Computed values

At the HSE06 (relaxed in HSE06) level, one H trapped in an O vacancy in amorphous In2O3 (mean over sites, Fermi level at the conduction band minimum, against ½O2 and ½H2) (remark: a learned potential made the glass; not checked against measurements; only 7 of 21 sites gave a value; some of its traps are shallow in r2SCAN, and may ionise in a larger cell) shows an energy of formation for charge state -1 of 4.64 eV.

According to r²SCAN+rVV10//rev-vdW-DF2, CH3O adsorbed on the Pt(111) surface (remark: the same calculation in rev-vdW-DF2 missed its lab check) has a formation energy w.r.t. CH4(g) + H2O(g) + H2(g) of 1.42 eV.

At the RPBE//rev-vdW-DF2 level, COOH adsorbed on Ru(10-15) (remark: the same calculation in rev-vdW-DF2 missed its lab check) shows a formation energy w.r.t. H2O(g) + CH4(g) + H2(g) of 1.49 eV.

According to HSE06 (relaxed in HSE06), nitrogen incorporated in place of oxygen in the amorphous Ga2O3 network (at an O site originally bonded to Ga at 1.86 Å, Ga at 1.86 Å, Ga at 1.91 Å, Fermi level at the conduction band minimum, against ½N2 and ½O2) (remark: a learned potential made the glass; not checked against measurements, and a related check on crystals missed; one site in one model) has an energy of formation for charge state 0 of 4.97 eV and an energy of formation for charge state -1 of 3.12 eV.